Simulation summary

When a Ga$_{\mathrm{Ge}}$ center (site 2 of 2) in Ge$_{2}$BiSb$_{3}$Te$_{8}$ in P1 (1 of 4 replaced) is calculated with PET-OMAD-S (machine-learned potential) (remark: doubtful), the substitution energy is -0.32 eV.
We ran LDA on a V$_{\mathrm{Co}}^{0}$ center in CoNiSi$_{4}$ in R$\bar{3}$m (24-atom simulation cell) and found that its density of states within about 0.4 eV of the Fermi level is 0.245 states/eV per atom.
We ran PBEsol on a V$_{\mathrm{Ti}}^{0}$ center in orthorhombic barium titanium oxide (-1.6% biaxial strain in the (001) plane, 30-atom supercell) and found that its mean outward shift of the defect site's first shell of neighbours is 0.175 Å and its largest shift of a host atom is 0.285 Å.
We ran LDA on a sheet of Sc2Te3 in R-3m (1 layer) and found that its cleavage energy is 0.25 J/m².